| Formula | Symmetry | Case | Method | Remark | Result |
|---|---|---|---|---|---|
| the gas-phase reaction La(iBu)Cl2 → LaCl2 + iBu | - | - | PBE0-D3(BJ) | - | La-C distance to the leaving ligand in the reactant 2.412 Å; total Wiberg-Mayer bond order to the leaving ligand 0.84; relaxed force constant of the bond that breaks 137 N/m; Bader charge on the leaving ligand in the reactant -0.52 e; electronic dissociation energy to unrelaxed fragments 314 kJ/mol |
| Lu-substituted wurtzite AlN (8.33% cation-site substitution) | - | (0001) film at -2% biaxial strain, one quasi-random Al44Lu4N48 cell, lowest unconstrained path found for polarization reversal in 48 formula units | r²SCAN | not checked against measurements | switching barrier 78.3 meV per formula unit |
| amorphous 2:1:2 indium-gallium-zinc oxide | - | O atom (bonded to 1 In and 3 Zn at 1.92 to 2.05 Å), defect-free, quenched sample 1 | LAK on r²SCAN geometries | such values missed their lab check; a learned potential made the glass | quadrupole coupling C_Q of ¹⁷O 1.49 MHz |
| a-ZrSiO4 | - | one He atom | rev-vdW-DF2 on r²SCAN+rVV10 geometries | not checked against measurements; a learned potential made the glass | solution energy at the lowest site (from the free gas, negative if bound, median over 5 cells) 0.02 eV |
| tetragonal (P42/nmc) HfO2 with Nd on 6.25% of the cation sites and compensating vacancies on 1.56% of the O sites | - | clamped to the polar phase's (111) plane at 0% biaxial strain, in its own lowest orientation, one quasi-random Hf30Nd2O63 cell | r²SCAN+rVV10 | not checked against measurements; the tetragonal cell is distorted, and is tetragonal only on average | mean optical permittivity 4.71 |
| polar orthorhombic (Pca21) Hf0.5Zr0.5O2 with Ga on 12.5% of the cation sites and compensating vacancies on 3.12% of the O sites | - | (001) film at -2% biaxial strain, one quasi-random Hf14Zr14Ga4O62 cell, single domain, axis 1 the long one and 3 along the polarization as counted from fluorite | LDA | not checked against measurements | piezoelectric constant d33,f of a clamped film (along its normal) -4.05 pm/V |
| a-InGaZnO4 (cooling rate 3 K/ps) | - | O atom (of a hydroxyl; neighbours In at 2.18 Å (which has 5 O), In at 2.26 Å (4 O); H at 0.975 Å; 0.98 Å from the defect) at interstitial H (charge -1; as a hydroxyl; nearest metals Ga at 2.4 Å, In at 2.5 Å, Zn at 2.6 Å, In at 2.6 Å and Ga at 3.5 Å) | r²SCAN | not checked against measurements; a learned potential made the glass; metals trap two of the electrons, and in HSE06 such forms are almost never as stable as charge +1; includes a lasting rearrangement of the glass; without the cell's charged background, about 0.2 eV higher per unit of positive charge; with the core hole its sign may differ | initial-state O 1s binding-energy shift (relative to its element's mean in the defect-free film) -0.09 eV; initial-state O 1s binding-energy shift (relative to the same atom without the defect) 0.01 eV |
| CH2CNCH2(a) → CH2N(a) + CH2C(a), RhAl(110), Al/Rh termination | - | - | rev-vdW-DF2 | not checked against measurements | reaction energy (each species adsorbed separately) 0.02 eV |
| gaseous TiF⁻ | - | triplet, anion of: titanium monofluoride | ωB97X-D3(BJ) | - | Ti-F distance 1.871 Å |
| α-cristobalite SiO2(101) slab with single (Q3) silanols at a coverage of 4.9 nm⁻² | - | C atom (in C9H24HfN3; bonded to 3 H and C; one of 3 alike) of the adsorbed product of the step O-H* + Hf(NEtMe)4 → O-Hf(NEtMe)3* + HNEtMe, coverage 0.61 per nm² | r²SCAN ΔSCF on r²SCAN+rVV10 geometries | not checked against measurements; the product may have lower forms | core-level C 1s binding-energy shift (relative to C bonded to 3 H and C in gaseous Hf(NEtMe)4) -0.20 eV; initial-state part of the C 1s shift (relative to C bonded to 3 H and C in gaseous Hf(NEtMe)4) 0.42 eV; final-state (screening) part of the C 1s shift (relative to C bonded to 3 H and C in gaseous Hf(NEtMe)4) -0.62 eV |
| Si(111):H (one H per top-layer Si) | - | reaction Si-H* + InMe3 → Si-InMe2* + CH4 (ligand exchange on a hydrogen-ended surface), 1.15 nm² cell | transition-state theory on r²SCAN+rVV10 | not checked against measurements | log10 of the rate constant of crossing the barrier in s⁻¹ (from the adsorbed state, 300 °C) 2.2; log10 of the rate constant of crossing the barrier in s⁻¹ (from the adsorbed state, 400 °C) 3.5 |
| amorphous 4:2:3 indium-gallium-zinc oxide | - | O atom (bonded to 2 In and 2 Ga; 2.82 Å from the defect) at an O vacancy holding one H (charge -1; as H on metal; the missing O was bonded to 3 In and 1 Zn; nearest metals In at 2.2 Å, In at 2.2 Å, Zn at 2.3 Å, In at 2.3 Å and Ga at 3.2 Å) | r²SCAN | such values missed their lab check; a learned potential made the glass; it may ionize in a larger cell; metals trap two of the electrons, and in HSE06 such forms are almost never as stable as charge +1 | quadrupole coupling C_Q of ¹⁷O 1.52 MHz; field-gradient asymmetry η 0.61 |
| zinc-blende GaAs | F-43m | Br on As's site, charge +2, no free-carrier scattering, 1e20 defects/cm³ | PBEsol (partly with r²SCAN force constants) + T-matrix and Boltzmann transport | the same calculation in r2SCAN missed its lab check on dopants that give free carriers | lattice thermal conductivity at 300 K (with only the defect's mass change) 35.9 W/(m K) |
| PdSi | Pnma | - | RPBE + defect scattering theory | not checked against measurements | residual resistivity per at.% of excess Pd (dilute limit, with Si vacancy as the compensating defect) 33.6 μΩ cm |
| aqueous conversion of [MoO3(C3H2O4)(H2O)]²⁻ (distorted octahedral, singlet, ligand bound by 2 carboxyl O) to [MoO3(C3H2O4)(H2O)]²⁻ (octahedral, singlet, ligand bound by 2 carboxyl O) | - | ligand, in any protonation state: malonate | PBE0-D3(BJ)/SMD//B3LYP-D4 with no outer waters | not checked against measurements | standard Gibbs energy change at 25 °C 5.1 kJ/mol |
| adsorbed C2H6 on β-Si3N4(0001) terminated with 6.0 F plus 6.0 NH per nm² | - | coverage 0.67 per nm², intact | r²SCAN+rVV10 | - | shortest nonbonded distance from adsorbate H to surface H 2.13 Å; largest change in C-H bond length on adsorption 0.004 Å; largest change in C-C bond length on adsorption 0.001 Å |
| amorphous 4:1:1 indium-gallium-zinc oxide | - | O atom (bonded to 3 In and 1 Zn; 3.22 Å from the defect) at interstitial H (charge +1; as a hydroxyl; nearest metals Ga at 2.4 Å, In at 2.7 Å, In at 2.7 Å, Ga at 2.9 Å and Ga at 3.1 Å) | LAK on r²SCAN geometries | such values missed their lab check; a learned potential made the glass | quadrupole coupling C_Q of ¹⁷O 2.94 MHz |
| one cobalt atom on an unsupported 1H-phase WS2 monolayer with one sulfur vacancy on the upper side | - | - | rev-vdW-DF2 on r²SCAN+rVV10 geometries | not checked against measurements | barrier to pass through the sheet from where it lands (from above) 3.80 eV; barrier to pass through the sheet from where it lands (from below) 2.51 eV |
| monoclinic HfO2 | - | osmium substituting for hafnium, net spin 1 μB at charge -1 and 0 μB at charge -2 | HISS | the host also self-traps holes; such values missed their lab check | vertical emission energy if radiative (hole capture at charge -2) 4.22 eV; vertical photoionization energy (hole release from charge -1) 6.42 eV |
| bare Co(0001) | - | C atom (in CO; bonded to O, and to 3 Co of the surface) of the adsorbed product of the step Ru(dmbd)(CO)3 → Ru(dmbd)(CO)2* + CO* (dmbd = 2,3-dimethylbutadiene), coverage 1.19 per nm² | r²SCAN+rVV10 | the product may have lower forms | bond length C-O 1.19 Å; bond length C-Co (to the surface) 1.96 Å; height above the adsorbate-free surface's top heavy atom 1.4 Å |
| CH3CCH2* → CH3CCH* + H* on the Al-terminated Al3Ti(110) surface | - | - | RPBE//rev-vdW-DF2 | not checked against measurements | reaction energy (each species adsorbed separately) 0.23 eV |
| a-InGaO (In:Ga = 1:5) | - | O atom (neighbours Ga at 1.86 Å (which has 4 O), Ga at 1.87 Å (5 O), Ga at 1.90 Å (4 O); 2.49 Å from the defect) at an O vacancy holding one H (charge +1; as H on metal; the missing O was bonded to 3 Ga; nearest metals Ga at 1.8 Å, Ga at 2.2 Å, Ga at 2.3 Å, Ga at 2.8 Å and Ga at 3.4 Å) | LAK ΔSCF on r²SCAN geometries | not checked against measurements; a learned potential made the glass; without the cell's charged background, about 0.2 eV higher per unit of positive charge | core-level O 1s binding-energy shift (relative to its element's mean in the defect-free film) 0.38 eV |
| OH-terminated monoclinic ZrO2(-111) (4.5 bridging OH nm⁻²) | - | band of the rock of CH3 bonded to Si (mixed with the antisymmetric Si-C stretch of CH3 bonded to Si; the 3rd highest in wavenumber of 3 such; 2 modes per cell) at the reacting site after the step O-H* + SiMe3(NMe2) → O-SiMe3* + HNMe2, 1.3 nm² cell | PBEsol | such values missed their lab check in r2SCAN+rVV10; the product may have lower forms | harmonic wavenumber (intensity-weighted mean) 657 cm-1 |
| reaction Ir(C2H4)2(acac)* → Ir(C2H4)(acac)* + C2H4* on Ir(111) | - | acac: acetylacetonate | rev-vdW-DF2 | this method puts whole depositions too far uphill | reaction energy (each species adsorbed separately) -0.75 eV |
| SmScO3 perovskite | - | stress-free, space group Pnma | r²SCAN+rVV10 | not checked against measurements | effective coordination number of Sc 6; largest displacement of Sc from its ideal site 0.00 Å; largest displacement of O from its ideal site 0.69 Å |
| β-Ga2O3:Ge (C2/m, [Ge] = 9.5×10²⁰ cm⁻³, on 2.5% of Ga sites) | - | periodic array of neutral dopants, site beside 4 O, at the undoped r2SCAN lattice, site symmetry m, no spin-orbit coupling | r²SCAN | not checked against measurements; another form is close in energy, and other methods may prefer it | Fermi level above the conduction band edge (undoped host with as many electrons in jellium) 1.046 eV |
| monoclinic ZrO2, space group P21/c, doped with magnesium (3.12% of cation sites) and containing 1.56% compensating oxygen vacancies | - | clamped to the polar phase's (001) plane at -1% biaxial strain, in its own lowest orientation, one quasi-random Zr31MgO63 cell | r²SCAN+rVV10 | - | mean Born effective charge of Mg 2.28 e; mean Born effective charge of Zr 5.27 e; mean Born effective charge of O -2.63 e |
| the reaction Ti(CH3CH(CH3)O)3(NH3)* → Ti(CH3CH(CH3)O)3(NH2)* + H* on N/Ti-terminated TiN(100) | - | - | RPBE//rev-vdW-DF2 | - | activation barrier from the adsorbed reactant 0.66 eV |
| pristine Ru(0001) | - | ordered monolayer of the amine C6H7N (R-NH2 → RNH2*, R = phenyl), 4.54 molecules per nm², 2 per cell | rev-vdW-DF2 | not checked against measurements | work function of the uncoated surface 5.33 eV |
| clean Pt(111) compared with amorphous HfO2 with an OH density of 6.7 nm⁻² | - | initial uptake of tetrakis(dimethylamido)hafnium after the inhibitor (dimethylamino)trimethylsilane (100 Pa; a layer with a one-molecule gap in each cell wherever it stays), precursor at 10 Pa | transition-state theory on optB88-vdW//r²SCAN+rVV10 (no better than guessing on published processes) | r2SCAN+rVV10 missed its lab check on sticking probabilities; first steps on ideal surfaces, not a film's selectivity; one patch of a glass that a learned potential made; this approach missed its lab check on selectivity; uptake on HfO2 is rough; uptake on Pt(111) may be too high | log10 of the uptake rate on Pt(111) over that on HfO2 (150 °C) 0.0; log10 of the uptake rate on Pt(111) over that on HfO2 (250 °C) 0.1 |
| the gas-phase dissociative ionization e⁻ + AlH(nPr) → AlH + nPr⁺ (rearranged) + 2 e⁻ | - | - | ωB97M-V//ωB97X-D3(BJ) | not checked against measurements | thermochemical threshold energy at 0 K 8.71 eV |
| α-Al2O3 | R-3c | interstitial H next to interstitial H, charge -1, spin 1/2, about C1 symmetry, nucleus: O with 4 Al at 1.86 to 1.99 Å and 1 H at 2.02 Å, 2.02 Å from the atom with the most spin | PBEsol on HSE06 geometries | this charge is never the stable one | isotropic ¹⁷O hyperfine coupling a -37.3 MHz; axial ¹⁷O hyperfine coupling b (A∥ = a + 2b) -9.56 MHz; quadrupole coupling eQVzz/h of ¹⁷O 2.05 MHz; net spin on the atom (in its Voronoi cell) 0.055 electrons |